Calculated properties

formula  symmetry  system  theory  remark  result
monoclinic ZrO2  -  La_Zr, net spin 1 μB at charge 0 and 0 μB at charge -1  HISS  the same atoms are lower as another defect; such values missed their lab check  vertical luminescence energy for conduction-band electron capture, initial defect charge 0 3.19 eV
wurtzite AlN  P63mc  Ga on Al's site next to a vacancy of Al, net spin 3 μB at charge 0 and 2 μB at charge -1  HISS  such values missed their lab check  vertical luminescence energy for conduction-band electron capture, initial defect charge 0 3.36 eV; vertical photoionization energy for electron emission from charge state -1 5.01 eV; vertical emission energy for recombination of a valence band hole with the defect in charge state -1 1.61 eV; vertical valence-band-to-defect transition energy, initial charge 0 3.26 eV
monoclinic HfO2  -  C_O–La_Hf center, on the O site with 4 Hf neighbours at a mean 2.20 Å, net spin 1 μB at charge -2 and 0 μB at charge -3, in a metastable form at charge -3  HISS  the pair isn't bound at some charges; such values missed their lab check  vertical luminescence energy for conduction-band electron capture, initial defect charge -2 0.88 eV; vertical photoionization energy for electron emission from charge state -3 2.89 eV
ZnGaInO4  P2/m  W_In–V_Ga center, with its cations ordered, on the In site with 6 O neighbours at a mean 2.19 Å, net spin 2 μB at charge +2 and 1 μB at charge +1  HISS  such values missed their lab check  vertical luminescence energy for conduction-band electron capture, initial defect charge +2 1.36 eV; vertical photoionization energy for electron emission from charge state +1 3.98 eV; vertical emission energy for recombination of a valence band hole with the defect in charge state +1 0.07 eV; vertical valence-band-to-defect transition energy, initial charge +2 2.68 eV
3C-GaP  -  Ga_P, net spin 3 μB at charge +1 and 2 μB at charge 0  HSE  the spin is unsure; such energies were too low in their lab check  vertical luminescence energy for conduction-band electron capture, initial defect charge +1 1.48 eV; vertical photoionization energy for electron emission from charge state 0 2.08 eV; vertical emission energy for recombination of a valence band hole with the defect in charge state 0 0.18 eV; vertical valence-band-to-defect transition energy, initial charge +1 0.78 eV
diamond cubic Si  Fd-3m  Au on Si's site next to Sn on Si's site, net spin 2 μB at charge +1 and 1 μB at charge 0  HSE  the spin is unsure; such energies were too low in their lab check  vertical luminescence energy for conduction-band electron capture, initial defect charge +1 0.67 eV; vertical photoionization energy for electron emission from charge state 0 0.96 eV; vertical emission energy for recombination of a valence band hole with the defect in charge state 0 0.18 eV; vertical valence-band-to-defect transition energy, initial charge +1 0.47 eV
ZrHfO4  Pc  Au_Hf, net spin 1 μB at charge -4 and 0 μB at charge -5, in a metastable form at charge -4  DD-r2SCAN  one charge is never the lowest (negative U); it has rearranged away from the named sites; an unsure charge correction; such values missed their lab check  vertical luminescence energy for conduction-band electron capture, initial defect charge -4 1.15 eV; vertical photoionization energy for electron emission from charge state -5 3.38 eV
cuprite (Cu2O)  -  Cl_O, net spin 1 μB at charge 0 and 0 μB at charge -1, in a metastable form at charge -1  DD-r2SCAN  it has rearranged away from the named sites; one charge is never the lowest (negative U); such values missed their lab check  vertical luminescence energy for conduction-band electron capture, initial defect charge 0 0.47 eV; vertical photoionization energy for electron emission from charge state -1 0.98 eV; vertical emission energy for recombination of a valence band hole with the defect in charge state -1 1.16 eV; vertical valence-band-to-defect transition energy, initial charge 0 1.68 eV
zinc-blende InP  F-43m  Tc_In, net spin 1 μB at charge +1 and 0 μB at charge 0  DD-r2SCAN  such values missed their lab check  vertical luminescence energy for conduction-band electron capture, initial defect charge +1 0.91 eV; vertical photoionization energy for electron emission from charge state 0 1.11 eV; vertical emission energy for recombination of a valence band hole with the defect in charge state 0 0.37 eV; vertical valence-band-to-defect transition energy, initial charge +1 0.56 eV
rutile (TiO2)  -  Tc_Ti, net spin 1 μB at charge +2 and 2 μB at charge +1  DD-r2SCAN  depends on the cell's size; such values missed their lab check  vertical luminescence energy for conduction-band electron capture, initial defect charge +2 1.18 eV; vertical photoionization energy for electron emission from charge state +1 2.95 eV
corundum (Al2O3)  -  Cu_i, net spin 2 μB at charge +3 and 1 μB at charge +2  HSE  such energies were too low in their lab check  vertical luminescence energy for conduction-band electron capture, initial defect charge +3 6.03 eV; vertical valence-band-to-defect transition energy, initial charge +3 2.08 eV
3C-SiC  F-43m  Pt_Si, net spin 1 μB at charge +1 and 2 μB at charge 0  HSE  the spin is unsure; such energies were too low in their lab check  vertical luminescence energy for conduction-band electron capture, initial defect charge +1 0.71 eV; vertical photoionization energy for electron emission from charge state 0 1.31 eV; vertical emission energy for recombination of a valence band hole with the defect in charge state 0 0.92 eV; vertical valence-band-to-defect transition energy, initial charge +1 1.51 eV
β-Si3N4  -  Hf_Si–Mg_Si center, net spin 0 μB at charge 0 and 1 μB at charge -1  DD-r2SCAN  such values missed their lab check  vertical luminescence energy for conduction-band electron capture, initial defect charge 0 2.04 eV; vertical valence-band-to-defect transition energy, initial charge 0 4.91 eV
rutile SnO2  -  S_O, net spin 1 μB at charge +5 and 0 μB at charge +4  DD-r2SCAN  one charge is never the lowest (negative U); the same atoms are lower as another defect; it has rearranged away from the named sites; an unsure charge correction; such values missed their lab check  vertical luminescence energy for conduction-band electron capture, initial defect charge +5 1.08 eV; vertical valence-band-to-defect transition energy, initial charge +5 2.91 eV
rhombohedral AlLaO3  -  V_O, net spin 0 μB at charge +2 and 1 μB at charge +1  HSE  such energies were too low in their lab check  vertical luminescence energy for conduction-band electron capture, initial defect charge +2 0.69 eV; vertical photoionization energy for electron emission from charge state +1 3.13 eV; vertical emission energy for recombination of a valence band hole with the defect in charge state +1 2.33 eV; vertical valence-band-to-defect transition energy, initial charge +2 4.77 eV
bixbyite In2O3  Ia-3  Ti_In–V_O center, on the In site with 6 O neighbours at a mean 2.19 Å, net spin 1 μB at charge +2 and 0 μB at charge +1, in a metastable form at charge +1  HISS  a lower state was found; one charge is never the lowest (negative U); the pair isn't bound at some charges; the host also self-traps holes; such values missed their lab check  vertical emission energy for recombination of a valence band hole with the defect in charge state +1 2.34 eV